Computed values

W₂RuAl₅ (P4/mmm, #123), Sn substitutional on Al (Sn_{Al}) (next to 8 Al and 4 W), 1/20 substitution by r²SCAN => density of electronic states g(E) within roughly 0.4 eV on either side of the Fermi level 0.540 states/eV per atom
Co4Al13 (Pnnm), Si substituting for Al (site 8 of 15), 1 in 78 by LDA => density of electronic states g(E) within roughly 0.4 eV on either side of the Fermi level 0.324 states/eV per atom
AgSn2Sb (R-3m), Ge substituting for Sn, 1 in 14 by HSE06 => density of electronic states g(E) within roughly 0.4 eV on either side of the Fermi level 0.368 states/eV per atom
Pt₆Pd₂Cu (P6̄m2, #187), Ir substitutional on Pt (Ir_{Pt}) (next to 3 Pd and 9 Pt), 16.7% Ir doping by WC => density of electronic states g(E) within roughly 0.4 eV on either side of the Fermi level 1.316 states/eV per atom
TaSe₂ (P6̄m2, #187), Bi substitutional on Se (Bi_{Se}) (site 3 of 4), 1/24 substitution by rVV10 => density of electronic states g(E) within roughly 0.4 eV on either side of the Fermi level 0.713 states/eV per atom
Ti₅Te₄ (I4/m, #87) by r2SCAN+rVV10 => density of electronic states g(E) within roughly 0.4 eV on either side of the Fermi level 0.849 states/eV per atom
Ta₃Nb₄N₇ (I4/mmm, #139), Bi substitutional on Nb (Bi_{Nb}) (site 1 of 2), 25% Bi doping by r2SCAN-L => density of electronic states g(E) within roughly 0.4 eV on either side of the Fermi level 0.410 states/eV per atom
Nb₂VMo (F4̄3m, #216) by PBEsol => density of electronic states g(E) within roughly 0.4 eV on either side of the Fermi level 1.184 states/eV per atom